{"compound": "LiZnBO3", "space_group": "P-1", "method": "r2SCAN+rVV10", "calculated energy band gap [eV]": 4.40}
{"compound": "CsBi2ClF6", "space_group": "Imm2", "method": "DFT-HSE06", "calculated energy band gap [eV]": 5.62}
{"compound": "PON", "space_group": "P32", "method": "DFT-HSE06", "calculated energy band gap [eV]": 7.13}
{"compound": "RbPb2F5", "space_group": "Immm", "method": "DFT-HSE06", "calculated energy band gap [eV]": 5.13}
{"compound": "WOSeCl6", "space_group": "C2", "method": "DFT-HSE06", "calculated energy band gap [eV]": 1.20}
{"compound": "Be(N3)Cl", "space_group": "P-6", "method": "r2SCAN+rVV10", "calculated energy band gap [eV]": 4.13}
{"compound": "BaHSBr", "space_group": "P63mc", "method": "DFT-HSE06", "calculated energy band gap [eV]": 4.78}
{"compound": "Tl4SnS3", "space_group": "I4cm", "method": "DFT-r2SCAN", "calculated energy band gap [eV]": 1.01}